Task: estimate the HSE06 result for the (110) ordered FrBr0.4I0.6 surface (C2/m, monoclinic) (10.1 Å thin film).
Answer: ionisation energy 5.79 eV

Task: estimate the HSE06 result for the (001) scheelite-type europium(II) molybdate surface (5.8 Å thin film).
Answer: ionisation energy 4.52 eV

Task: estimate the HSE06 result for a (11-20) slab of magnesium yttrium aluminum germanide MgYAlGe2 (P3m1, trigonal) (6.4 Å thin film).
Answer: ionisation energy 4.37 eV

Task: estimate the N12-SX result for the Te_Se defect in a sheet of Mg2SeI2 (1 out of 7).
Answer: ionisation energy 6.56 eV

Task: estimate the r2SCAN+D3(BJ) result for the (110) Hg2As3Br surface (C2/c, monoclinic) (12.1 Å thin film).
Answer: ionisation energy 5.76 eV

Q: What does rVV10 give for a sheet of Sc2Se3 (R-3m) (2 layers)?
A: The ionisation energy is 6.35 eV.

Q: What does MS2 give for the (001) SC16 gallium arsenide surface (3.5 Å thin film)?
A: The ionisation energy is 5.66 eV.
Experimentally, GaAs (F-43m) has an ionisation energy of 5.25 eV ((001) face, c(4x4) reconstruction, work function plus Fermi level position 0.4 eV).

Q: What does r²SCAN give for the (110) barium fluorosilicate surface (Fm-3m, cubic) (15.1 Å thin film)?
A: The ionisation energy is 7.70 eV.

Task: estimate the HSE12 result for a (110) thin film of CsH2N (ca. 10 Å thick, in the ordered crystal's own setting, outermost H sites occupied by Li).
Answer: ionisation energy 1.82 eV

Task: estimate the LDA result for the (010) monoclinic Ba2BiSbO6 surface (12.0 Å thin film).
Answer: ionisation energy 5.22 eV

Q: What does HSE12+SOC give for a (110) thin film of hafnia (~11 Å thick, outermost O replaced by S) (remark: doubtful)?
A: The ionisation energy is 4.09 eV.

Q: What does PBEsol give for the Sn_Se^0 defect (next to 1 Sn and 2 Te) in a sheet of Sn2TeSe6 (supercell of 27 atoms) (remark: doubtful)?
A: The ionisation energy is 5.50 eV.